surface reaction CH₃C(C)CH_ads → CH₂C(C)CH_ads + H_ads on single-crystal Ru(10-15) by r2SCAN+rVV10//rev-vdW-DF2 (remark: not checked against measurements) => reaction energy for separately adsorbed reactants and products 0.20 eV
AlCl* → Al* + Cl* on Mo(110) by RPBE//rev-vdW-DF2 (remark: this method puts whole depositions too far uphill) => reaction energy for separately adsorbed reactants and products 0.07 eV